First-principles data

| Crystal | Symmetry | Case | Method | Result | measured |
|---|---|---|---|---|---|
| Ti3Mo5Rh2 | #123 | - | r2SCAN meta-GGA | ρ_calc 9.00 g/cm^3; E_hull (compound itself excluded from the hull) 18 meV atom⁻¹; crystal binding energy relative to isolated atoms 5.71 eV per atom; DOS at the Fermi level 0.79 per eV per atom | - |
| MgTiO3 (magnesium metatitanate) | #148 | temperature: 300 | Boltzmann equation in PET-MAD, on a structure that the potential relaxed and DFT didn't | orientationally averaged κ_ph at T = 300 K from the BTE with MLIP force constants 12.43 W/(m·K); κ_ph at 300 K along the most thermally conductive direction, from the BTE using a machine learning potential (MLP) 12.49 W/(m·K); phonon thermal conductivity κ_ph in the direction where it is lowest, from the Boltzmann equation with an ML potential at 300 K 12.40 W/(m·K); ratio of maximum to minimum directional lattice thermal conductivity at 300 K from the Boltzmann transport equation with a machine learning interatomic potential 1.01; mean phonon thermal conductivity κ_ph at 300 K for isotopically pure material (Boltzmann transport, machine-learned force field) 12.57 W/(m·K); avg. phonon linewidth/frequency (300 K, BTE, ML potential) 1.78 % | thermal conductivity 6.7 W/(m K) (ceramic, 298 K, 1.7% porosity) |
| La2CuGe3 | P-6m2 | - | r2SCAN meta-GGA | E_form -0.75 eV per atom | - |
| CsIn3S5 | P21/c | - | an independent-particle absorption spectrum (r2SCAN+rVV10, shifted to HSE06's gap) | photon energy at which the absorption coefficient reaches 1 μm⁻¹ 3.13 eV; independent-particle birefringence Δn in the long-wavelength limit 0.083; difference in optical absorption threshold between polarizations 0.19 eV; static refractive index in the independent-particle approximation 2.15; independent-particle electronic dielectric constant 4.60; computed absorption onset relative to the band gap 0.09 eV | - |